Simulation summary

At the DFT (PBEsol) level, BaSr3Li3AgAs4 [Cm] shows a mean separation ⟨d⟩ between barium and its 12 closest neighbors of 3.377 Å and a mean separation ⟨d⟩ between strontium and its 12 closest neighbors of 3.295 Å.
According to MACE-MPA-0 (machine-learned potential), intermetallic Mg2Y3Li [P4/mmm] has a C44 of 32.67 GPa, a Poisson's ratio from the Hill-averaged bulk and shear moduli of 0.231, a longitudinal acoustic velocity (polycrystalline average) of 4.584 km s⁻¹, a speed of sound (shear waves, polycrystal) of 2.710 km s⁻¹ and a Debye temperature derived from elastic moduli of 297.9 K.